Calculated properties

According to r2SCAN+rVV10, CuGe$_{2}$Sb$_{2}$ in P3 has a volume per atom of 23.9 A^3/atom.